Computed values

BaPdAgBiSb (No. 129), SL with (m, n) = (1, 1)
functional: DFT-LDA
electronic DOS in a window of about ±0.4 eV centered on the Fermi energy: 0.385 states/eV per atom

Ir2In3 (P-3m1)
functional: HISS+SOC
electronic DOS in a window of about ±0.4 eV centered on the Fermi energy: 0.451 states/eV per atom

Hf<sub>3</sub>Au (No. 123)
functional: DFT (PBEsol)
electronic DOS in a window of about ±0.4 eV centered on the Fermi energy: 0.812 states/eV per atom

NbVC2 (Pmmn), 4 + 4 superlattice
functional: r2SCAN meta-GGA
electronic DOS in a window of about ±0.4 eV centered on the Fermi energy: 0.498 states/eV per atom

CuPtAl<sub>3</sub> (No. 13), SL with (m, n) = (2, 2)
functional: DFT-LDA
remark: doubtful: the k-mesh, or the interpolation on it, may be too coarse
electronic DOS in a window of about ±0.4 eV centered on the Fermi energy: 0.190 states/eV per atom

BaMg<sub>3</sub>Ag<sub>2</sub> (No. 191)
functional: DFT (PBEsol)
electronic DOS in a window of about ±0.4 eV centered on the Fermi energy: 0.573 states/eV per atom

Hf<sub>2</sub>TeSe (No. 26)
functional: MS-PBEl
electronic DOS in a window of about ±0.4 eV centered on the Fermi energy: 0.348 states/eV per atom

CoTeS (No. 31)
functional: HSE06 hybrid DFT
electronic DOS in a window of about ±0.4 eV centered on the Fermi energy: 0.172 states/eV per atom
spin polarisation of the electronic states near the Fermi level: 99.74 %
highest spin magnetic moment among all atomic sites: 1.356 Bohr magnetons